DFT results

Q: What does r²SCAN+rVV10 give for a SrRuO$_{3}$/t-PbTiO$_{3}$ (P4mm)/SrRuO$_{3}$ (001) junction with RuO$_{2}$-terminated electrodes at zero bias (short circuit) (17 cation planes thick, ending in PbO, at -3% biaxial strain, cubic perovskite SrRuO3 strained to fit the film, abrupt single-domain model, at the interface that the polarization points away from) (remark: not checked against measurements)?
A: The distance from the film's outermost cations to the electrode's first plane is 2.58 Å, the buckling of the electrode's first plane is 0.15 Å, the Bader charge of the nearer half of the electrode is 0.77 e/nm², the mean Bader charge of the film's outermost O is -1.03 e and the greatest height of the film's O beyond its outermost cations is 0.56 Å.

Task: estimate the r²SCAN+rVV10 result for a short-circuited capacitor of tetragonal P4mm PbZr$_{0.5}$Ti$_{0.5}$O$_{3}$(001) with O-terminated RuO$_{2}$(101) electrodes (11 cation planes thick, ending in PbO, ordered alloy, rutile RuO2 strained to fit the film, single domain, at the interface that the polarization points toward) (remark: not checked against measurements; the electrode is strained by up to 5.5%; an interface reacted; the film reconstructed here).
Answer: distance from the film's outermost cations to the electrode's first plane 1.72 Å, buckling of the electrode's first plane 0.33 Å, Bader charge of the nearer half of the electrode -2.94 e/nm², mean Bader charge of the film's outermost O -1.21 e and greatest height of the film's O beyond its outermost cations -0.54 Å

Task: estimate the r²SCAN+rVV10 result for a shorted Mo(110)/t-Hf$_{0.5}$Zr$_{0.5}$O$_{2}$(100) (P42/nmc)/Mo(110) capacitor (8 cation planes thick, ordered alloy, clamped to the polar phase's lattice, pseudocubic indices, fourfold axis in the plane along the polar phase's long axis, bcc Mo strained to fit the film, abrupt single-domain model, at the wider of its two interfaces) (remark: not checked against measurements).
Answer: distance from the film's outermost cations to the electrode's first plane 2.68 Å, buckling of the electrode's first plane 0.28 Å, Bader charge of the nearer half of the electrode 1.90 e/nm², mean Bader charge of the film's outermost O -1.26 e and greatest height of the film's O beyond its outermost cations 1.18 Å

Q: What does r²SCAN+rVV10 give for a wurtzite AlN(0001) film sandwiched between O-terminated IrO$_{2}$(101) electrodes under short-circuit conditions (8 cation planes thick, rutile IrO2 strained to fit the film, single domain, at the interface that the polarization points away from) (remark: not checked against measurements; an electrode reconstructed; an interface reacted)?
A: The distance from the film's outermost cations to the electrode's first plane is 1.16 Å, the buckling of the electrode's first plane is 2.11 Å, the Bader charge of the nearer half of the electrode is -4.81 e/nm², the mean Bader charge of the film's outermost N is -1.49 e and the greatest height of the film's N beyond its outermost cations is 2.01 Å.

Task: estimate the r²SCAN+rVV10 result for a wurtzite Al$_{0.75}$Sc$_{0.25}$N(0001) film sandwiched between two Ni(111) electrodes under short-circuit boundary conditions (8 cation planes thick, ordered alloy with zigzag chains of the rarer cation, fcc Ni strained to fit the film, abrupt single-domain model, at the interface that the polarization points toward) (remark: not checked against measurements).
Answer: distance from the film's outermost cations to the electrode's first plane 2.27 Å, buckling of the electrode's first plane 0.47 Å, Bader charge of the nearer half of the electrode -5.05 e/nm², mean magnetic moment in the electrode's first plane 0.62 μB, mean Bader charge of the film's outermost N -2.23 e and greatest height of the film's N beyond its outermost cations -0.37 Å

Task: estimate the r²SCAN+rVV10 result for (001)-oriented polar orthorhombic ZrO$_{2}$ (space group Pca2_1) between short-circuited boron-terminated ZrB$_{2}$(0001) electrodes (8 cation planes thick, AlB2-type ZrB2 strained to fit the film, abrupt single-domain model, polarization counted from cubic fluorite, at the interface that the polarization points away from) (remark: not checked against measurements).
Answer: distance from the film's outermost cations to the electrode's first plane 2.43 Å, buckling of the electrode's first plane 0.33 Å, Bader charge of the nearer half of the electrode 5.06 e/nm², mean Bader charge of the film's outermost O -1.58 e and greatest height of the film's O beyond its outermost cations 1.32 Å

Q: What does r²SCAN+rVV10 give for a shorted capacitor of wurtzite GaN (0001) between N-ended TiN(111) electrodes (8 cation planes thick, rock-salt TiN strained to fit the film, abrupt single-domain model, at the interface that the polarization points toward) (remark: not checked against measurements; the electrode is strained by up to 6.6%; an electrode reconstructed)?
A: The distance from the film's outermost cations to the electrode's first plane is 1.94 Å, the buckling of the electrode's first plane is 0.00 Å, the Bader charge of the nearer half of the electrode is -4.15 e/nm², the mean Bader charge of the film's outermost N is -1.60 e and the greatest height of the film's N beyond its outermost cations is -0.63 Å.

Q: What does r²SCAN+rVV10 give for a SrMoO$_{3}$/t-KNbO$_{3}$ (P4mm)/SrMoO$_{3}$ (001) junction with SrO-terminated electrodes at zero bias (short circuit) (17 cation planes thick, ending in NbO2, cubic perovskite SrMoO3 strained to fit the film, abrupt single-domain model, at the interface that the polarization points away from) (remark: not checked against measurements)?
A: The distance from the film's outermost cations to the electrode's first plane is 2.06 Å, the buckling of the electrode's first plane is 0.03 Å, the Bader charge of the nearer half of the electrode is 1.29 e/nm², the mean Bader charge of the film's outermost O is -1.30 e and the greatest height of the film's O beyond its outermost cations is 0.20 Å.

Task: estimate the r²SCAN+rVV10 result for (001)-oriented polar orthorhombic Hf$_{0.5}$Zr$_{0.5}$O$_{2}$ (space group Pca2_1) between short-circuited (111)-oriented iridium electrodes (8 cation planes thick, ordered alloy, fcc Ir strained to fit the film, abrupt single-domain model, polarization counted from cubic fluorite, at the interface that the polarization points toward) (remark: not checked against measurements; the electrode is strained by up to 6.7%; the film reconstructed here).
Answer: distance from the film's outermost cations to the electrode's first plane 2.60 Å, buckling of the electrode's first plane 0.21 Å, Bader charge of the nearer half of the electrode -2.20 e/nm², mean Bader charge of the film's outermost O -1.23 e and greatest height of the film's O beyond its outermost cations 0.44 Å

Task: estimate the r²SCAN+rVV10 result for (001)-oriented polar orthorhombic Hf$_{0.5}$Zr$_{0.5}$O$_{2}$ (space group Pca2_1) between short-circuited (110)-oriented tungsten electrodes (6 cation planes thick, ordered alloy, bcc W strained to fit the film, abrupt single-domain model, polarization counted from cubic fluorite, at the interface that the polarization points away from) (remark: not checked against measurements).
Answer: distance from the film's outermost cations to the electrode's first plane 2.81 Å, buckling of the electrode's first plane 0.22 Å, Bader charge of the nearer half of the electrode 3.30 e/nm², mean Bader charge of the film's outermost O -1.25 e and greatest height of the film's O beyond its outermost cations 1.49 Å

Task: estimate the r²SCAN+rVV10 result for a wurtzite Al$_{0.75}$Sc$_{0.25}$N(0001) film sandwiched between Si-terminated CoSi$_{2}$(111) electrodes under short-circuit conditions (8 cation planes thick, ordered alloy with zigzag chains of the rarer cation, fluorite-type CoSi2 strained to fit the film, abrupt single-domain model, at the interface that the polarization points away from) (remark: not checked against measurements; an electrode reconstructed).
Answer: distance from the film's outermost cations to the electrode's first plane 2.33 Å, buckling of the electrode's first plane 0.04 Å, Bader charge of the nearer half of the electrode 5.43 e/nm², mean Bader charge of the film's outermost N -2.22 e and greatest height of the film's N beyond its outermost cations 0.65 Å

Task: estimate the r²SCAN+rVV10 result for a shorted capacitor of polar (Pca21) Hf0.5Zr0.5O2 (001) on Ti-ended TiN(111) and under W(110) (8 cation planes thick, ordered alloy, rock-salt TiN and bcc W strained to fit the film, abrupt single-domain model, polarization counted from cubic fluorite, polarized away from the top interface, at the interface that the polarization points toward) (remark: not checked against measurements; the film became distorted at an interface; the film reconstructed here).
Answer: distance from the film's outermost cations to the electrode's first plane 2.64 Å, buckling of the electrode's first plane 0.19 Å, Bader charge of the nearer half of the electrode 5.90 e/nm², mean Bader charge of the film's outermost O -1.41 e and greatest height of the film's O beyond its outermost cations 1.56 Å

Task: estimate the r²SCAN+rVV10 result for a wurtzite Al$_{0.67}$Sc$_{0.33}$N(0001) film sandwiched between Ti-terminated TiN(111) electrodes under short-circuit conditions (10-cation-layer film, minority cations ordered in zigzag chains, rocksalt TiN electrodes strained to the film lattice, monodomain with sharp interfaces, at the contact where P points toward the electrode) (remark: not checked against measurements; the electrode is strained by up to 5.6%).
Answer: distance from the film's outermost cations to the electrode's first plane 2.60 Å, buckling of the electrode's first plane 0.21 Å, Bader charge of the nearer half of the electrode 0.01 e/nm², mean Bader charge of the film's outermost N -2.23 e and greatest height of the film's N beyond its outermost cations -0.51 Å

Q: What does r²SCAN+rVV10 give for a wurtzite AlN(0001) film sandwiched between N-terminated VN(111) electrodes under short-circuit conditions (8 cation planes thick, rock-salt VN strained to fit the film, abrupt single-domain model, at the interface that the polarization points away from) (remark: not checked against measurements; the electrode is strained by up to 5.6%; an electrode reconstructed)?
A: The distance from the film's outermost cations to the electrode's first plane is 3.15 Å, the buckling of the electrode's first plane is 1.57 Å, the Bader charge of the nearer half of the electrode is 2.81 e/nm², the mean Bader charge of the film's outermost N is -2.05 e and the greatest height of the film's N beyond its outermost cations is 0.64 Å.

Q: What does r²SCAN+rVV10 give for (001)-oriented polar orthorhombic Hf$_{0.5}$Zr$_{0.5}$O$_{2}$ (space group Pca2_1) between short-circuited (110)-oriented vanadium electrodes (8 cation planes thick, ordered alloy, bcc V strained to fit the film, abrupt single-domain model, polarization counted from cubic fluorite, at the interface that the polarization points toward) (remark: not checked against measurements; the film reconstructed here)?
A: The distance from the film's outermost cations to the electrode's first plane is 2.49 Å, the buckling of the electrode's first plane is 0.39 Å, the Bader charge of the nearer half of the electrode is 3.23 e/nm², the mean Bader charge of the film's outermost O is -1.37 e and the greatest height of the film's O beyond its outermost cations is 1.22 Å.

Q: What does r²SCAN+rVV10 give for a shorted capacitor of polar (Pca21) ZrO2 (001) between Rh(111) electrodes (8 cation planes thick, fcc Rh strained to fit the film, abrupt single-domain model, polarization counted from cubic fluorite, at the interface that the polarization points away from) (remark: not checked against measurements)?
A: The distance from the film's outermost cations to the electrode's first plane is 3.04 Å, the buckling of the electrode's first plane is 0.24 Å, the Bader charge of the nearer half of the electrode is 1.65 e/nm², the mean Bader charge of the film's outermost O is -1.15 e and the greatest height of the film's O beyond its outermost cations is 1.69 Å.

Q: What does r²SCAN+rVV10 give for (001)-oriented polar orthorhombic ZrO$_{2}$ (space group Pca2_1) between short-circuited carbon-terminated TaC(111) electrodes (8 cation planes thick, rock-salt TaC strained to fit the film, abrupt single-domain model, polarization counted from cubic fluorite, at the interface that the polarization points toward) (remark: not checked against measurements; an electrode reconstructed; the film reconstructed here)?
A: The distance from the film's outermost cations to the electrode's first plane is 1.92 Å, the buckling of the electrode's first plane is 0.22 Å, the Bader charge of the nearer half of the electrode is -2.10 e/nm², the mean Bader charge of the film's outermost O is -1.26 e and the greatest height of the film's O beyond its outermost cations is 0.69 Å.

Task: estimate the r²SCAN+rVV10 result for a short-circuited Al(001)/BaTiO$_{3}$(001)/Al(001) capacitor with a tetragonal P4mm film (17 cation planes thick, ending in TiO2, fcc Al strained to fit the film, abrupt single-domain model, at the interface that the polarization points toward) (remark: not checked against measurements).
Answer: distance from the film's outermost cations to the electrode's first plane 1.99 Å, buckling of the electrode's first plane 0.00 Å, Bader charge of the nearer half of the electrode 6.11 e/nm², mean Bader charge of the film's outermost O -1.48 e and greatest height of the film's O beyond its outermost cations 0.11 Å

Task: estimate the r²SCAN+rVV10 result for a shorted capacitor of tetragonal (P4mm) KNbO3 (001) between Al(001) electrodes (17 cation planes thick, ending in KO, fcc Al strained to fit the film, abrupt single-domain model, at the interface that the polarization points away from) (remark: not checked against measurements; an electrode reconstructed).
Answer: distance from the film's outermost cations to the electrode's first plane 2.61 Å, buckling of the electrode's first plane 1.15 Å, Bader charge of the nearer half of the electrode 4.14 e/nm², mean Bader charge of the film's outermost O -1.51 e and greatest height of the film's O beyond its outermost cations 0.30 Å

Task: estimate the r²SCAN+rVV10 result for a shorted capacitor of wurtzite GaN (0001) between Pd(111) electrodes (8 cation planes thick, fcc Pd strained to fit the film, abrupt single-domain model, at the interface that the polarization points away from) (remark: not checked against measurements).
Answer: distance from the film's outermost cations to the electrode's first plane 2.62 Å, buckling of the electrode's first plane 0.22 Å, Bader charge of the nearer half of the electrode 1.95 e/nm², mean Bader charge of the film's outermost N -1.40 e and greatest height of the film's N beyond its outermost cations 0.59 Å

Task: estimate the r²SCAN+rVV10 result for a wurtzite AlN(0001) film sandwiched between two Rh(001) electrodes under short-circuit boundary conditions (8 cation planes thick, fcc Rh strained to fit the film, abrupt single-domain model, at the interface that the polarization points toward) (remark: not checked against measurements).
Answer: distance from the film's outermost cations to the electrode's first plane 2.24 Å, buckling of the electrode's first plane 0.08 Å, Bader charge of the nearer half of the electrode -6.02 e/nm², mean Bader charge of the film's outermost N -2.35 e and greatest height of the film's N beyond its outermost cations -0.60 Å

Task: estimate the r²SCAN+rVV10 result for a short-circuited Pt(001)/PbTiO$_{3}$(001)/Pt(001) capacitor with a tetragonal P4mm film (17 cation planes thick, ending in TiO2, fcc Pt strained to fit the film, abrupt single-domain model, at the interface that the polarization points away from) (remark: not checked against measurements).
Answer: distance from the film's outermost cations to the electrode's first plane 2.35 Å, buckling of the electrode's first plane 0.00 Å, Bader charge of the nearer half of the electrode 1.54 e/nm², mean Bader charge of the film's outermost O -1.10 e and greatest height of the film's O beyond its outermost cations 0.27 Å

Q: What does r²SCAN+rVV10 give for a SrRuO$_{3}$/t-BaTiO$_{3}$ (P4mm)/SrRuO$_{3}$ (001) junction with SrO-terminated electrodes at zero bias (short circuit) (17 cation planes thick, ending in TiO2, at -2.2% biaxial strain, cubic perovskite SrRuO3 strained to fit the film, abrupt single-domain model, at the interface that the polarization points toward) (remark: not checked against measurements)?
A: The distance from the film's outermost cations to the electrode's first plane is 1.89 Å, the buckling of the electrode's first plane is 0.13 Å, the Bader charge of the nearer half of the electrode is 0.61 e/nm², the mean Bader charge of the film's outermost O is -1.30 e and the greatest height of the film's O beyond its outermost cations is -0.12 Å.

Q: What does r²SCAN+rVV10 give for a shorted capacitor of polar (Pca21) Hf0.5Zr0.5O2 (001) between Pd(111) electrodes (8 cation planes thick, ordered alloy, fcc Pd strained to fit the film, abrupt single-domain model, polarization counted from cubic fluorite, at the interface that the polarization points toward) (remark: not checked against measurements; the electrode is strained by up to 5.4%)?
A: The distance from the film's outermost cations to the electrode's first plane is 2.40 Å, the buckling of the electrode's first plane is 0.06 Å, the Bader charge of the nearer half of the electrode is -2.28 e/nm², the mean Bader charge of the film's outermost O is -1.22 e and the greatest height of the film's O beyond its outermost cations is 0.25 Å.

Q: What does r²SCAN+rVV10 give for a shorted capacitor of wurtzite AlN (0001) between Ta(110) electrodes (8 cation planes thick, bcc Ta strained to fit the film, abrupt single-domain model, at the interface that the polarization points away from) (remark: not checked against measurements)?
A: The distance from the film's outermost cations to the electrode's first plane is 2.66 Å, the buckling of the electrode's first plane is 0.24 Å, the Bader charge of the nearer half of the electrode is 5.19 e/nm², the mean Bader charge of the film's outermost N is -2.24 e and the greatest height of the film's N beyond its outermost cations is 0.72 Å.

Q: What does r²SCAN+rVV10 give for a short-circuited TiC(001)/BaTiO$_{3}$(001)/TiC(001) heterostructure with BaTiO$_{3}$ in the tetragonal P4mm phase (16 cation planes thick, ending in TiO2 below and BaO above, rock-salt TiC strained to fit the film, abrupt single-domain model, polarized away from the top interface, at the interface that the polarization points away from) (remark: not checked against measurements; the electrode is strained by up to 8.2%)?
A: The distance from the film's outermost cations to the electrode's first plane is 2.74 Å, the buckling of the electrode's first plane is 1.05 Å, the Bader charge of the nearer half of the electrode is 1.97 e/nm², the mean Bader charge of the film's outermost O is -1.34 e and the greatest height of the film's O beyond its outermost cations is 0.29 Å.

Q: What does r²SCAN+rVV10 give for (001)-oriented polar orthorhombic HfO$_{2}$ (space group Pca2_1) between short-circuited niobium-terminated NbN(111) electrodes (8 cation planes thick, rock-salt NbN strained to fit the film, abrupt single-domain model, polarization counted from cubic fluorite, at the interface that the polarization points away from) (remark: not checked against measurements)?
A: The distance from the film's outermost cations to the electrode's first plane is 2.85 Å, the buckling of the electrode's first plane is 0.22 Å, the Bader charge of the nearer half of the electrode is 4.92 e/nm², the mean Bader charge of the film's outermost O is -1.34 e and the greatest height of the film's O beyond its outermost cations is 1.58 Å.

Q: What does r²SCAN+rVV10 give for a shorted capacitor of wurtzite Al0.67Sc0.33N (0001) on Pt(111) and under Al(111) (8 cation planes thick, ordered alloy with zigzag chains of the rarer cation, fcc Pt and fcc Al strained to fit the film, abrupt single-domain model, polarized away from the top interface, at the interface that the polarization points toward) (remark: not checked against measurements; an electrode reconstructed)?
A: The distance from the film's outermost cations to the electrode's first plane is 2.41 Å, the buckling of the electrode's first plane is 0.09 Å, the Bader charge of the nearer half of the electrode is -5.38 e/nm², the mean Bader charge of the film's outermost N is -2.18 e and the greatest height of the film's N beyond its outermost cations is -0.49 Å.

Task: estimate the r²SCAN+rVV10 result for a short-circuited CoSi$_{2}$(111)/Hf$_{0.5}$Zr$_{0.5}$O$_{2}$(111)/CoSi$_{2}$(111) capacitor with a ferroelectric Pca2_1 film and Si-terminated electrodes (6 cation planes thick, ordered alloy, fluorite-type CoSi2 strained to fit the film, abrupt single-domain model, polarization counted from cubic fluorite, at the interface that the polarization points away from) (remark: not checked against measurements).
Answer: distance from the film's outermost cations to the electrode's first plane 2.61 Å, buckling of the electrode's first plane 0.41 Å, Bader charge of the nearer half of the electrode 2.80 e/nm², mean Bader charge of the film's outermost O -1.40 e and greatest height of the film's O beyond its outermost cations 1.17 Å

Task: estimate the r²SCAN+rVV10 result for a shorted capacitor of polar (Pca21) Hf0.5Zr0.5O2 (111) between Ru(0001) electrodes (6 cation planes thick, ordered alloy, hcp Ru strained to fit the film, abrupt single-domain model, polarization counted from cubic fluorite, with Al in place of all the outermost cations and 1/2 O removed for each outermost cation at its top interface, polarized toward the top interface, at the interface that the polarization points away from) (remark: not checked against measurements).
Answer: distance from the film's outermost cations to the electrode's first plane 2.88 Å, buckling of the electrode's first plane 0.15 Å, Bader charge of the nearer half of the electrode 1.28 e/nm², mean Bader charge of the film's outermost O -1.24 e and greatest height of the film's O beyond its outermost cations 0.97 Å

Q: What does r²SCAN+rVV10 give for a shorted capacitor of polar (Pca21) Hf0.5Zr0.5O2 (001) between Mo-ended MoN(0001) electrodes (8 cation planes thick, ordered alloy, NiAs-type MoN strained to fit the film, abrupt single-domain model, polarization counted from cubic fluorite, at the interface that the polarization points toward) (remark: not checked against measurements; the electrode is strained by up to 8.1%)?
A: The distance from the film's outermost cations to the electrode's first plane is 2.61 Å, the buckling of the electrode's first plane is 0.11 Å, the Bader charge of the nearer half of the electrode is -0.40 e/nm², the mean Bader charge of the film's outermost O is -1.24 e and the greatest height of the film's O beyond its outermost cations is 0.48 Å.

Q: What does r²SCAN+rVV10 give for (001)-oriented polar orthorhombic ZrO$_{2}$ (space group Pca2_1) between short-circuited tungsten-terminated WN(0001) electrodes (8 cation planes thick, NiAs-type WN strained to fit the film, abrupt single-domain model, polarization counted from cubic fluorite, at the interface that the polarization points away from) (remark: not checked against measurements; the electrode is strained by up to 6.8%; the film reconstructed here)?
A: The distance from the film's outermost cations to the electrode's first plane is 2.91 Å, the buckling of the electrode's first plane is 0.14 Å, the Bader charge of the nearer half of the electrode is 2.54 e/nm², the mean Bader charge of the film's outermost O is -1.24 e and the greatest height of the film's O beyond its outermost cations is 1.23 Å.